{"formula": "ScInAlGaN₄", "sg": "Pm, No. 6", "xc": "HSE06", "remark": "doubtful: it includes the strain energy of another functional's geometry", "formation energy referenced to the Pm phases of ScInGa₂N₄ and ScInAl₂N₄ [meV/atom]": -0.836}